With DFT (LDA), we obtain for TiNi5 (space group F-43m) a formation energy from the elements of -0.26 eV/atom. Calculations on monoclinic InNbO2Te2 (space group P2_1) (uniaxially strained by +1% along [001]) with HSE06@PBE yield a calculated electronic band gap of 0.96 eV.